Simulation summary

rhombohedral FeLa [R-3m, rhombohedral] | PBEsol | calculated band gap 0.0 eV
tetragonal ZnCdMg2O4 [P-4m2, tetragonal], Ag incorporated on the Zn sublattice (Ag_Zn), 1 out of 8 | DD-PBE0 (remark: doubtful) | calculated widest gap near the Fermi level 2.340 eV
wurtzite-stannite CdLi2GeS4, (110) facet, 10.2 Å thick | LDA | calculated band gap 2.4 eV [measured: bulk CdLi2GeS4 (Pmn21): band gap = 3.1 eV]
tetragonal Sn2Co [I4/mcm, tetragonal], Pb incorporated on the Sn sublattice (Pb_Sn), 1 out of 16 | MVS | density of states within about 0.4 eV of the Fermi level 0.504 states/eV per atom
Cu3SbS4 [P-43m] | r²SCAN | lattice constant a 5.373 Å
Mg4Au2In [R-3m], neutral Mg interstitial, 28-atom cell, from the pure elements | r²SCAN | formation energy 0.1 eV
monoclinic IrCuS2 [P2_1/m, monoclinic] | PBEsol | volume 18 Å³ per atom
cubic Ta [Im-3m, cubic], Pd on a lattice site (Pd_Ta), 1 out of 32 | HSEsol (remark: doubtful) | density of states within about 0.4 eV of the Fermi level 0.983 states/eV per atom
rhombohedral Ni3Ge2 [R-3m, rhombohedral], (0001) facet, 6.1 Å thick | HSE06 | work function 4.7 eV
A15 Cr3Si, Nb incorporated on the Cr sublattice (Nb_Cr), 1 out of 24 | LDA (remark: doubtful: it includes the strain energy of another functional's geometry) | substitution energy 0.7 eV
In2AlAsSb2 [Pm], neutral Al vacancy (next to 2 As and 2 Sb), 24-atom cell | HSE06 | calculated widest gap near the Fermi level 0.341 eV | calculated gap between filled and empty levels 0.000 eV
orthorhombic ZrTeS4 [Pmn2_1, orthorhombic] | B3PW91 | calculated widest gap near the Fermi level 2.142 eV | calculated gap between filled and empty levels 2.142 eV
monoclinic Mo2Ge3 [C2/m, monoclinic], (100) facet, 11.1 Å thick | r²SCAN | surface energy 1.2 J/m²
tetragonal RhNb5Ta4 [P4/mmm, tetragonal], (101) facet, 9.6 Å thick | r²SCAN | work function 3.6 eV
HfZr4Zn3 [P4/mmm] | PBEsol | lattice constant a 3.153 Å | lattice constant c 15.24 Å
orthorhombic AuPd6Fe2 [Fmmm, orthorhombic], (001) facet, 11.7 Å thick | EAM (force field) | surface energy 1.7 J/m²
spinel Ni2MnO4 | LDA (remark: doubtful: it includes the strain energy of another functional's geometry) | formation energy -1.3 eV per atom
monoclinic PbSn3Ba2Te6 [Cm, monoclinic] | BLYP | hole mass (harmonic mean over directions) 0.232 m_e
rhombohedral SnIn2MnO6 [R-3, rhombohedral] | vdW-DF (remark: not the ground state) | density of states within about 0.4 eV of the Fermi level 0.159 states/eV per atom | spin polarisation near the Fermi level 95.14 % | largest spin moment on one atom 4.462 μB
CaMg3La2Pt4 [C222] | HSE06 | density of states within about 0.4 eV of the Fermi level 0.434 states/eV per atom
orthorhombic Ba4SeTe3 [Cmmm, orthorhombic], Sb incorporated on the Se sublattice (Sb_Se), 1 out of 4 | HSE06 (remark: doubtful: the k-mesh, or the interpolation on it, may be too coarse) | calculated widest gap near the Fermi level 1.417 eV | calculated gap between filled and empty levels 0.000 eV
PbHg3Te4 [P-43m], Sb substituting for Pb, 1 in 4 | r²SCAN | lattice constant a 6.758 Å | mean distance from the doped site to its 4 nearest neighbours 3.002 Å | change in volume per atom -0.181 %
Cs2Rb2AgAu3S2Se2 [P1] | r²SCAN | volume 37 Å³ per atom
NiCo2W, (100)-oriented film, t_film ≈ 9 Å, surface ∥ parent {110}_tet, Ir replacing the outermost Co | LDA | work function 4.9 eV
monoclinic Al4Ga2P3As3 [Pm, monoclinic], neutral Al vacancy (V_Al) (site 1 of 4), 24-site supercell, all Δμ = 0 relative to the elemental phases | LDA (remark: doubtful) | formation energy 4.3 eV
tetragonal Al4Cu2Fe [I4/mmm, tetragonal] | HSE06 | bulk modulus 124 GPa
tetragonal NbCs2Br2I4 [I4/mmm, tetragonal] | vdW-DF-C09 | density of states within about 0.4 eV of the Fermi level 0.778 states/eV per atom
tetragonal AlGaCa6 [I4/mmm, tetragonal] | PBEsol | density of states within about 0.2 eV of the Fermi level 0.789 states/eV per atom | shear modulus (Hill average) 17.99 GPa | Young's modulus (Hill average) 43.66 GPa | elastic constant C11 49.67 GPa | elastic constant C12 10.45 GPa | elastic constant C13 18.39 GPa
tetragonal CuPt4Ca2Si3 [P-4m2, tetragonal], neutral Cu on the Pt site (Cu_Pt) (site 3 of 3), cell size N_atoms = 30 | r²SCAN | density of states within about 0.4 eV of the Fermi level 0.477 states/eV per atom
cubic RhKRb2F6 [Fm-3m, cubic], (110) facet, 9.4 Å thick | PBEsol | surface energy 0.4 J/m²
SrCa2Au [P4mm], (110) surface, 8.0 Å film | r²SCAN+SOC (remark: doubtful: it includes the strain energy of another functional's geometry) | surface energy 0.5 J/m²
tetragonal GaZn2Nb [P4/mmm, tetragonal], neutral Ga vacancy (V_Ga), cell size N_atoms = 32 | HSE06 | density of states within about 0.4 eV of the Fermi level 0.230 states/eV per atom